Computed values

1. monoclinic HfO2 [P21/c], Ca on Hf's site next to interstitial Cu, charge +2, spin 1/2, about C1 symmetry, nucleus: Ca with 7 O at 2.18 to 2.39 Å and 1 Cu at 2.56 Å, part of the defect, 2.37 Å from the atom with the most spin: HSE (remark: the isotropic part lacks core polarization) ⁴³Ca Fermi contact coupling -2.67 MHz, anisotropic ⁴³Ca hyperfine constant b (A∥ = a + 2b) -1.41 MHz
2. AlN, Mg–Ca defect pair (Mg_Al–Ca_Al), charge 0, spin 1, about Cs symmetry, nucleus: Ca with 4 N at 2.18 to 2.25 Å, part of the defect, 2.22 Å from the atom with the most spin: PBEsol on HSE06 geometries (remark: the ground state is unsure; the isotropic part lacks core polarization) ⁴³Ca Fermi contact coupling -1.89 MHz, anisotropic ⁴³Ca hyperfine constant b (A∥ = a + 2b) -3.20 MHz